Calculated properties

At the DD-RSH-CAM level, a H_i center in LiAg2PS4 (I-42m, no. 121) shows a (+/-) thermodynamic transition level above the valence band edge of 1.80 eV and a (+/-) thermodynamic transition level below the conduction band edge of 1.58 eV.